Calculated properties

| compound | space group | system | functional | remark | result |
|---|---|---|---|---|---|
| InGa2Al2As5 | I-4m2 | +1.5% uniaxial strain along [110] | r²SCAN | without LO-TO splitting | maximum zone-center phonon frequency (no LO-TO splitting) 380 cm^-1 |
| orthorhombic Al2O4Sr | Pnma, no. 62 | - | r²SCAN | - | maximum first-shell Sr–neighbour separation r_max 2.594 Å |
| monoclinic AcCuF6 | C2/m, no. 12 | pressure: 10 GPa | PBEsol | - | net magnetic moment μ 0.00 μB/atom |
| monoclinic Br3Cl2In2Tl3 | Cm, no. 8 | - | optB88-vdW | doubtful | electron effective mass 0.32 m_0 |
| Cu3SbTe2S2 | Cmm2 | - | WC | doubtful: it relaxed to a cell whose proportions differ from the given one's by over 8% | density of states N(E) averaged over approximately EF ± 0.4 eV 0.438 states/eV per atom; maximum zone-centre vibrational frequency of the computational cell 313.6 cm^-1 |
| rhombohedral Cl6Cu2Sn | R-3, no. 148 | - | r²SCAN+D3(BJ) | - | wavenumber of the lowest-lying optical phonon at the Brillouin zone centre (negative if imaginary) 53.75 cm^-1 |
| monoclinic Nb3S8W | C2/m, no. 12 | - | GFN1-xTB (tight binding) | without LO-TO splitting | maximum zone-center phonon frequency (no LO-TO splitting) 376 cm^-1 |
| CsCl-type MnRh | - | +1.6% isotropic strain within the (110) plane | HSEsol | - | wavenumber of the lowest-lying optical phonon at the Brillouin zone centre (negative if imaginary) 216.9 cm^-1 |